First-principles data

LAK with a full core hole on r²SCAN geometries predicts that an O atom (neighbours Ga at 1.79 Å (which has 3 O), In at 2.14 Å (5 O), In at 2.25 Å (6 O); 1.99 Å from the defect) at an O vacancy (charge +2; the missing O was bonded to 1 In and 2 Ga; nearest metals Ga at 2.2 Å, In at 2.5 Å, Ga at 2.7 Å, Ga at 3.2 Å and In at 3.7 Å) in non-crystalline InGaZnO4 formed by cooling at 3 kelvin per picosecond (broadened by 1 eV, energy scale aligned to the experimental peak of ZnO) (remark: not checked against measurements; a learned potential made the glass; includes a lasting rearrangement of the glass) has an O K-edge absorption cross section at the 1st of 3 peaks of 1.12 Mb, an O K-edge XANES peak height (absolute cross section, 2nd of 3 peaks) of 0.93 Mb and an absolute height of the 3rd of 3 oxygen K-edge absorption peaks of 0.38 Mb.
ωB97M-V//ωB97X-D3(BJ) gives the gas-phase dissociative ionization e⁻ + NbO(OH)2 → Nb(OH)2⁺ + O + 2 e⁻ (remark: not checked against measurements; unsure, as CCSD(T) disagrees) a thermochemical threshold at 0 K of 14.11 eV.
ωB97M-V//r²SCAN+rVV10 predicts that the reaction Si* + Hhfac(g) → Si(hfac)* + H* (on O) at a top Si atom (originally bonded to 4 O) on a-SiO2 with 1.4 free OH/nm² (cell area 1.45 nm²) (remark: not checked against measurements; a state may be metastable; one patch of a glass that a learned potential made; the site is in a strained three-membered ring; the surface is metastable, as it has a lower form) has a reaction energy of the ligand's uptake of -1.46 eV.
HSE06 predicts that interstitial O near the orthorhombic HfO2(100)/amorphous SiO2 interface (1.3 Å into the amorphous SiO2 from interface 1, bonded to 1 O + 1 Si at charge 0, bonded to 1 Hf + 1 Si at charge -2, Fermi level at the VBM of orthorhombic HfO2, against O2 molecules) (remark: one site in one model; not checked against measurements) has a defect formation energy in charge state 0 of 0.94 eV, a defect formation energy in charge state -1 of 3.75 eV and a defect formation energy in charge state -2 of 5.28 eV.
PBEsol on r²SCAN+rVV10 geometries predicts that bare TiC(100) has a workfunction of 4.46 eV.
DD-PBE0 on r²SCAN geometries predicts that lanthanum interstitial in amorphous Al2O3 (in charge state +3, mean value across supercells) (remark: not checked against measurements; a learned potential made the glass; a lower path may be missing) has a barrier to diffuse 10 Å from its lowest-energy site of 5.37 eV.
r2SCAN gives a Zn atom (neighbours O at 1.90, 1.96, 2.00 and 2.22 Å; nearest metal Zn at 3.02 Å; 2.61 Å from the defect) at interstitial H (charge 0; as H on metal; nearest metals Ga at 1.8 Å, Zn at 2.6 Å, Zn at 2.7 Å, Ga at 2.7 Å and In at 3.1 Å) in In-Ga-Zn oxide (amorphous, 5:1:6 metal atomic ratio) (remark: a learned potential made the glass; the isotropic part lacks core polarization; this form is never the stable one in HSE06) an isotropic ⁶⁷Zn hyperfine coupling constant of -12.1 MHz, a ⁶⁷Zn hyperfine principal value (smallest in magnitude) of -11.6 MHz, a principal ⁶⁷Zn hyperfine coupling constant of intermediate magnitude of -12.1 MHz and a principal value of A(⁶⁷Zn) with the largest magnitude of -12.4 MHz.
rev-vdW-DF2 predicts that CCC(C)CCHCO adsorbed on Ru(10-11) has a Bader net charge Q_ads of -2.10 e, a change in work function due to adsorption of one adsorbate per 0.93 nm² of -0.04 eV and a harmonic ν_max of the adsorbate of 3012 cm^-1.
transition-state theory on rev-vdW-DF2//r²SCAN+rVV10 predicts that the reaction [C4H11O3Si]* + Mo(CO)6 → [C4H11O3Si]Mo(CO)5* + CO at a full inhibitor layer of butyltrihydroxysilane (bound by Si(nBu)(OH)3 + NH2* → SiC4H11O3* + NH3; 3.4 per nm²), less one molecule per cell, on non-crystalline Si3N4 with 4.3 surface NH2 and 4.3 surface NH per square nanometer (1.16 nm² supercell, gas pressure 10 Pa) (remark: not checked against measurements; an unconfirmed saddle; its edge-sharing tetrahedra may be unusually reactive; one patch of a glass that a learned potential made; the reference layer relaxed to a lower form; the separated products may be too high; the slab has a lower form; with estimated vibrations) has a log10(r_net / s⁻¹) per site at 150 °C, competing reactions neglected of -10.3, a log10(r_net / s⁻¹) per site at 250 °C, competing reactions neglected of -8.5 and a log10(r_net / s⁻¹) per site at 350 °C, competing reactions neglected of -7.3.
HSE06 + Boltzmann transport with a constant mean free path gives Y2Ni12As7 [P-6] (r2SCAN structure) (remark: the same calculation in r2SCAN missed its lab check; so anisotropic that a polycrystal's value can lie far from the mean) a 295 K ordinary Hall coeff. (low field, B along a, − for electrons, + for holes) of 6.34 ×10⁻¹⁰ m³/C, a weak-field ordinary Hall constant at 295 K for a c-axis field (positive if hole-like) of 7.29 ×10⁻¹⁰ m³/C and an ordinary RH at 295 K (low-field limit, directional average, negative if electron-like) of 6.66 ×10⁻¹⁰ m³/C.
r²SCAN+rVV10//rev-vdW-DF2 predicts that N2H4 adsorbed on Rh(111) precovered with 6.0 Cl per nm² (1.01 nm² cell) (remark: the same calculation in rev-vdW-DF2 missed its lab check on clean surfaces; the slab's lower magnetic state isn't used) has a surface binding energy of the adsorbate, Eb (negative if bound) of -2.03 eV and an E_ads − E_ads(clean surface), positive if weaker of -0.26 eV.
r2SCAN predicts that an O atom (bonded to 1 In, 1 Ga and 1 Zn at 1.87 to 2.16 Å) in In-Ga-Zn oxide (amorphous, 3:1:2 metal atomic ratio) (sample 6, generated by quenching, no defect introduced) (remark: such values missed their lab check; a learned potential made the glass) has an electric quadrupole coupling constant C_Q of the O-17 nucleus of 2.99 MHz and a ηQ of 0.39.